Calculated properties

Within VASP (PBEsol with hybrid band edges), GeO2 grown in a hydrogen ambient (10^0 bar, 1000 °C, anion share 1) with Al at a doping level of 10^17.5 cm⁻³ (remark: hydrogen from H2 or its compound with the anion, whichever gives it the lower chemical potential) is found to have an E_F at 300 K of 0.565 eV, an acceptor level above the valence band maximum of 0.313 eV, a log10 of the compensating charge concentration in cm⁻³ of 17.5 and a supersaturation of the dopant of -0.592 eV.
cubic GaN doped with magnesium to a concentration of 10^17.9 cm⁻³ and grown at 1200 °C, anion share 1 and a hydrogen pressure of 10^0 bar was studied in our DFT code (r²SCAN) (remark: hydrogen from H2 or its compound with the anion, whichever gives it the lower chemical potential), where its E_F at 300 K equals 0.140 eV.
Within HSE (33% exact exchange) defect energies in mass-action equations, ZnO:Li (N_Li = 10^20.6 cm⁻³, T_growth = 1300 °C, anion share = 1) is found to have an E_F at 300 K of 0.521 eV, a log10 of the solubility limit in cm⁻³ of 20.74 and a supersaturation of the dopant of -0.0245 eV.